Simulation summary

Si₀.₅Ge₀.₅(100)-(2×1):F (one F per dimer atom), etch step (*Ge)(*Si)(*SiF)GeF + HF(g) → (*Ge)(*SiF)GeF2 + *SiH (HF breaking the Ge-Si back bond), Ge site, starting neighbours F 1.75 Å, Si 2.40 Å, Si 2.47 Å, Ge 2.44 Å, the 2.40 Å bond breaks, 1.22 nm² surface cell by HSE06-D3(BJ)//r2SCAN+rVV10 (remark: its k-points omit Γ, so the gap may be too wide; one random arrangement of the alloy) => calculated HOMO–LUMO gap of the thin slab before the step, including surface states 1.82 eV, highest occupied level of the slab relative to the vacuum level before reaction -7.38 eV, lowest unoccupied orbital energy of the initial slab on the absolute vacuum scale -5.55 eV, calculated energy gap E_g of the thin slab with its surface states at the transition state 1.72 eV, calculated electronic band gap of the product-adsorbed thin slab, with surface states included 1.94 eV
α-cristobalite SiO₂(101) with a surface F concentration of 4.9 × 10¹⁴ atoms/cm², etch step (*O)2SiF2 + ClF3(g) → (*O)SiF3 + *OClF2 (ClF3 breaking the Si-O back bond; once the site has reacted with 1 HF), 1.63 nm² slab model by HSE06-D3(BJ)//r2SCAN+rVV10 => calculated electronic band gap of the product-adsorbed thin slab, with surface states included 5.31 eV
Si(100)-(2×1) with one Si–OH and one Si–H on every dimer (same-side OH ordering along the row), reaction O-H* + O-SiH(NMe2)2* → (O)2SiH(NMe2)* + HNMe2 (later ligand exchange; following O-H* + SiH(NMe2)3 → O-SiH(NMe2)2* + HNMe2; the grafted Si is bonded to one O of the surface), lateral cell size 1.18 nm² by r2SCAN+rVV10 (remark: its k-points omit Γ, so the gap may be too wide; may be largely strain) => calculated final-state band gap E_g of the thin slab (with surface states, without any gas-phase product) 1.55 eV